CHGNet 0.3.0+D3(BJ) (machine-learned potential) run on BaNiF6 (space group R-3) (remark: without LO-TO splitting) finished: highest optical phonon frequency at Γ = 557 cm-1
r²SCAN+D3(BJ) run on OI2 (space group I41/amd) (remark: without LO-TO splitting) finished: highest optical phonon frequency at Γ = 434 cm-1
PET-MAD-S 1.6 (machine-learned potential) run on ScPt2Cu (space group I4/mmm) (remark: without LO-TO splitting) finished: highest optical phonon frequency at Γ = 245 cm-1
GGA-PBEsol run on SnSr₄Te₅ (space group No. 139) (remark: without LO-TO splitting) finished: highest optical phonon frequency at Γ = 141 cm-1
GGA-PBEsol run on Mn₂EuAs₂ (space group No. 164) (remark: not the ground state; without LO-TO splitting) finished: highest optical phonon frequency at Γ = 294 cm-1
GGA-PBEsol run on AsNO (space group Cc) (remark: without LO-TO splitting) finished: highest optical phonon frequency at Γ = 957 cm-1
rVV10 run on AtCl₃ (space group No. 36), +1.8% shear deformation between [100] and [001] (remark: doubtful: it relaxed to a cell whose proportions differ from the given one's by over 8%; without LO-TO splitting) finished: highest optical phonon frequency at Γ = 292 cm-1
HSE run on AuRhIr₂Ba₂B₄ (space group No. 21) (remark: without LO-TO splitting) finished: highest optical phonon frequency at Γ = 660 cm-1
SevenNet-0 (machine-learned potential) run on ordered Hf₀.₅Ti₀.₅Mo (space group No. 225) (remark: without LO-TO splitting) finished: highest optical phonon frequency at Γ = 146 cm-1
PET-OMAD-S (machine-learned potential) run on PbMgP₂ (space group No. 122) (remark: without LO-TO splitting) finished: highest optical phonon frequency at Γ = 350 cm-1
r²SCAN run on VTi₂Si₃ (space group No. 38), biaxial ε∥ = +1.6%, (100) plane (remark: without LO-TO splitting) finished: highest optical phonon frequency at Γ = 410 cm-1
HSE run on IrTiGe (space group No. 187), under uniaxial strain of +0.75% in the [0001] direction (remark: without LO-TO splitting) finished: highest optical phonon frequency at Γ = 268 cm-1
r²SCAN+D3(BJ) run on AuTiCl₆ (space group No. 2) (remark: without LO-TO splitting) finished: highest optical phonon frequency at Γ = 382 cm-1
PET-OMat-S (machine-learned potential) run on GaRu₂Cr (space group No. 225) (remark: without LO-TO splitting) finished: highest optical phonon frequency at Γ = 224 cm-1
r²SCAN run on NiCu2Sn4 (space group C2/m), +2% uniaxial strain along [001], other dimensions held (remark: without LO-TO splitting) finished: highest optical phonon frequency at Γ = 220 cm-1
GGA-PBEsol run on Y2CuAl3 (space group P3m1) (remark: without LO-TO splitting) finished: highest optical phonon frequency at Γ = 372 cm-1
GGA-PBEsol run on In₂Pd (space group No. 140), biaxial ε∥ = +0.8%, (100) plane (remark: without LO-TO splitting) finished: highest optical phonon frequency at Γ = 201 cm-1
r²SCAN run on kesterite ZnCu₂GeTe₄, under biaxial strain of -1.5% in the (001) plane, other dimensions fixed (remark: without LO-TO splitting) finished: highest optical phonon frequency at Γ = 223 cm-1
r²SCAN+D4 run on Cu₂SrO₂ (space group No. 141), under uniaxial strain of +1.6% in the [110] direction (remark: without LO-TO splitting) finished: highest optical phonon frequency at Γ = 614 cm-1
GGA-PBEsol run on ZnMoNbTi (space group No. 99), under uniaxial strain of -2% in the [001] direction (remark: without LO-TO splitting) finished: highest optical phonon frequency at Γ = 284 cm-1
HISS run on PdYP (space group No. 194), biaxial ε∥ = +1%, (0001) plane (remark: without LO-TO splitting) finished: highest optical phonon frequency at Γ = 296 cm-1
GGA-PBEsol run on CaTa2O6 (space group Imm2) (remark: without LO-TO splitting) finished: highest optical phonon frequency at Γ = 940 cm-1
SevenNet-l3i5 (machine-learned potential) run on Ti2NbSi2 (space group P4/mbm) (remark: without LO-TO splitting) finished: highest optical phonon frequency at Γ = 453 cm-1
HSE run on HZnOF (space group Pnma), +4.5% shear strain between [100] and [010] (remark: without LO-TO splitting) finished: highest optical phonon frequency at Γ = 3740 cm-1